Crystal, Symmetry, Functional, Remark, Harmonic average of the effective mass of holes over crystal directions [m_0]
HgCd4MgS6, #8, AM05, -, 0.380
SnGeSi2O8, #1, RPBE, doubtful, 4.814
PbCaZrTiO6, I-4, DFT (r2SCAN), doubtful, 1.341
Sn2CaSrO6, #225, WC, doubtful, 1.021